First-principles data

substitutional Co at the Ir site of the Σ5 (310)[001] symmetric tilt grain boundary in CsCl-type IrAl, X_Ir substitutional at the GB, distance to GB plane 2.1 Å, one X atom per 0.85 nm²
functional: r2SCAN meta-GGA
remark: not checked against measurements
impurity segregation energy with respect to a substitutional lattice site in bulk IrAl (negative if bound): 0.64 eV